First-principles data

DFT-r2SCAN gives Au at the Σ9 symmetric tilt grain boundary with [1-10] tilt axis and (221) habit plane in fcc Cu (substitutional at a Cu site 1.6 Å from the GB plane, one solute per 0.77 nm²) (remark: this method missed its lab check) a segregation energy from a substitutional site in bulk Cu (negative if bound) of -0.23 eV.